Simulation summary

orthorhombic LiMnVO4 [Cmcm, #63], temperature: 300, mass of: Li, mass: 63.5 | Boltzmann equation in PET-OMat, on a structure that the potential relaxed and DFT didn't, with Li's mass set to 63.5 | coherence fraction κC/κL at 300 K (MLIP, BTE, one element's mass changed) 15.01 % | relative contribution of four-phonon processes to the scattering of heat-carrying modes at 300 K, from the Boltzmann transport equation with a machine-learned potential and one element's atomic mass modified 14.1 % | phonon mean free path at 50% cumulative lattice thermal conductivity at 300 K (BTE, machine-learning potential, one element's mass changed) 13.4 nm | κL along a at 300 K (MLIP + BTE, one element's mass changed) 2.07 W m-1 K-1 | MLIP-based phonon thermal conductivity in the b direction at 300 K from Boltzmann transport theory with one element's mass artificially altered 2.91 W m-1 K-1 | c-axis lattice thermal conductivity κl at T = 300 K from Boltzmann transport with a machine-learning force field (MLFF) and a modified mass for one atomic species 3.14 W m-1 K-1